Calculated properties

interfacial N dangling bond backed by three Ga, with F added, in Al2O3/GaN(0001), interface 2 (Al2O3 on N-polar GaN(000-1)), 1.3 Å into the GaN by HSE06 (remark: one site in one model; the passivant doesn't stay bonded at the defect; the defect moves or rebonds away from this site; its depth differs with its charge) → nearest-neighbor distance of the F atom, to Al, charge state -2 1.817 angstrom, intrinsic atomic orbital charge, F atom, q = -2 -0.53 e